1. amorphous mixed oxide of indium, gallium and zinc in the atomic proportions 1:1:4, O atom (of a hydroxyl; neighbours Zn at 2.00 Å (which has 4 O), In at 2.28 Å (5 O), In at 2.42 Å (3 O); H at 0.979 Å; 0.98 Å from the defect) at interstitial H (charge -1; as a hydroxyl; nearest metals Zn at 2.5 Å, Zn at 2.6 Å, In at 2.7 Å, In at 2.8 Å and Zn at 2.9 Å): r2SCAN ΔSCF (remark: a learned potential made the glass; it may ionize in a larger cell; metals trap two of the electrons, and in HSE06 such forms are almost never as stable as charge +1; without the cell's charged background, about 0.2 eV higher per unit of positive charge) O 1s chemical shift in binding energy, referenced to the average of all O sites in the defect-free film 1.61 eV